DFT results

compound; space group; case; functional; result
Cr3Ag4CdO8; R-3m; -; PBE+U; total magnetic moment per atom 0.51 μ_B/atom
γ′-Fe3NiN; -; -; GGA-PBE; "density of states N(E) averaged over approximately EF ± 0.2 eV 0.988 states/eV per atom; degree of spin polarisation around EF -61.57 %; maximum site-projected spin moment 2.414 μB; direction-averaged Drude plasma frequency 3.752 eV; product of resistivity and electron mean free path, averaged over directions 10.37 10⁻¹⁶ Ω m²"
ordered CdS0.25Te0.75; Pmm2; -; PBEsol+D3; computed band gap 0.62 eV
VSnS4; P3m1; ε_biax = -2.25% in the (0001) plane; PBE+D3(BJ); total magnetic moment per atom 0.17 μ_B/atom